Computed values

Q: What does Hartree-Fock give for RbNaPo (space group P4/nmm)?
A: The optical absorption threshold at 10 per micron is 7.174 eV, the R(589 nm) is 6.919 %, the real part of the complex refractive index at 589 nm is 1.714, the 589 nm extinction coefficient is 0.000, the real part of the complex refractive index at 193 nm is 2.037 and the 193 nm extinction coefficient is 0.000.

Q: What does r2SCAN give for MgLiCuSnSTe3 (space group P1)?
A: The optical absorption threshold at 10 per micron is 1.515 eV, the R(589 nm) is 23.57 %, the real part of the complex refractive index at 589 nm is 2.651, the 589 nm extinction coefficient is 0.738, the real part of the complex refractive index at 193 nm is 1.793 and the 193 nm extinction coefficient is 2.065.

Q: What does mTASK give for B5AlN4Sb2 (space group R3)?
A: The optical absorption threshold at 10 per micron is 2.671 eV, the R(589 nm) is 25.76 %, the real part of the complex refractive index at 589 nm is 3.007, the 589 nm extinction coefficient is 0.380, the real part of the complex refractive index at 193 nm is 2.387 and the 193 nm extinction coefficient is 1.534.

Task: estimate the RS-DDH result for Mg2Al2O5 (space group P63/mmc).
Answer: optical absorption threshold at 10 per micron 7.405 eV, R(589 nm) 5.478 %, real part of the complex refractive index at 589 nm 1.611, 589 nm extinction coefficient 0.000, real part of the complex refractive index at 193 nm 1.784 and 193 nm extinction coefficient 0.000

Task: estimate the r2SCAN result for Ga2ZrO5 (space group Cmcm).
Answer: optical absorption threshold at 10 per micron 5.242 eV, R(589 nm) 11.18 %, real part of the complex refractive index at 589 nm 2.005, 589 nm extinction coefficient 0.000, real part of the complex refractive index at 193 nm 2.233 and 193 nm extinction coefficient 0.916

Experimentally, LuAlO3 (Pnma) has a refractive index of 1.94 (single crystal, at 365 nm, Ce-activated).
Task: estimate the PBEsol result for LuAlO3 (LuAP) (space group R3m).
Answer: optical absorption threshold at 10 per micron 5.175 eV, R(589 nm) 14.03 %, real part of the complex refractive index at 589 nm 2.198, 589 nm extinction coefficient 0.000, real part of the complex refractive index at 193 nm 2.817 and 193 nm extinction coefficient 1.119

Q: What does HSE06 give for In3GaAl2As6 (space group Cm) (+1.2% biaxial strain in the (001) plane)?
A: The optical absorption threshold at 10 per micron is 2.454 eV, the R(589 nm) is 31.01 %, the real part of the complex refractive index at 589 nm is 3.499, the 589 nm extinction coefficient is 0.216, the real part of the complex refractive index at 193 nm is 1.797 and the 193 nm extinction coefficient is 2.673.

Q: What does PBEsol give for Cd5BeSSe5 (space group P3m1)?
A: The optical absorption threshold at 10 per micron is 2.603 eV, the R(589 nm) is 23.92 %, the real part of the complex refractive index at 589 nm is 2.870, the 589 nm extinction coefficient is 0.335, the real part of the complex refractive index at 193 nm is 1.990 and the 193 nm extinction coefficient is 2.149.

Q: What does r2SCAN give for antifluorite potassium hexachlororhenate (remark: not the ground state)?
A: The optical absorption threshold at 10 per micron is 3.442 eV, the R(589 nm) is 10.97 %, the real part of the complex refractive index at 589 nm is 1.991, the 589 nm extinction coefficient is 0.000, the real part of the complex refractive index at 193 nm is 1.730 and the 193 nm extinction coefficient is 0.513.

Task: estimate the rev-vdW-DF2 result for Te2O2SeS (space group Pm) (+2% biaxial strain in the (001) plane, other dimensions held) (remark: doubtful: it relaxed to a cell whose proportions differ from the given one's by over 8%).
Answer: optical absorption threshold at 10 per micron 1.793 eV, R(589 nm) 45.12 %, real part of the complex refractive index at 589 nm 4.764, 589 nm extinction coefficient 1.224, real part of the complex refractive index at 193 nm 1.042 and 193 nm extinction coefficient 1.362

As measured, unstrained AgInSe2 (chalcopyrite, I-42d) has a refractive index of 2.62 (at 10600 nm).
Task: estimate the r2SCAN result for chalcopyrite AgInSe2 (space group I-42d) (+0.8% uniaxial strain along [001]).
Answer: optical absorption threshold at 10 per micron 1.966 eV, R(589 nm) 27.12 %, real part of the complex refractive index at 589 nm 3.063, 589 nm extinction coefficient 0.552, real part of the complex refractive index at 193 nm 2.103 and 193 nm extinction coefficient 2.025

Task: estimate the HSE06 result for ZnInAsSe (space group R3m).
Answer: optical absorption threshold at 10 per micron 2.723 eV, R(589 nm) 25.08 %, real part of the complex refractive index at 589 nm 2.990, 589 nm extinction coefficient 0.207, real part of the complex refractive index at 193 nm 1.894 and 193 nm extinction coefficient 2.280

In the lab, V2O5 (Pmmn) shows a refractive index of 2.42.
Q: What does BEEF-vdW give for V2O5 (vanadium pentoxide) (space group Pnma)?
A: The optical absorption threshold at 10 per micron is 2.382 eV, the R(589 nm) is 24.61 %, the real part of the complex refractive index at 589 nm is 2.968, the 589 nm extinction coefficient is 0.025, the real part of the complex refractive index at 193 nm is 2.185 and the 193 nm extinction coefficient is 1.701.

Task: estimate the HSE06+D3(BJ) result for HfZrSnS3Se3 (space group Cm).
Answer: optical absorption threshold at 10 per micron 2.112 eV, R(589 nm) 34.18 %, real part of the complex refractive index at 589 nm 3.757, real part of the complex refractive index at 193 nm 2.613 and 193 nm extinction coefficient 2.090

Task: estimate the r2SCAN result for Cr3AgO8 (space group C2/m).
Answer: optical absorption threshold at 10 per micron 1.364 eV, R(589 nm) 25.91 %, real part of the complex refractive index at 589 nm 2.501, 589 nm extinction coefficient 1.115, real part of the complex refractive index at 193 nm 1.596 and 193 nm extinction coefficient 1.173

As measured, unstrained CdGeP2 (chalcopyrite, I-42d) has a refractive index of 3.15 (at 10600 nm).
Q: What does HLE17 give for chalcopyrite CdGeP2 (space group I-42d) (+2.4% biaxial strain in the (110) plane)?
A: The optical absorption threshold at 10 per micron is 1.935 eV, the R(589 nm) is 38.91 %, the real part of the complex refractive index at 589 nm is 4.072, the 589 nm extinction coefficient is 0.968, the real part of the complex refractive index at 193 nm is 1.558 and the 193 nm extinction coefficient is 2.238.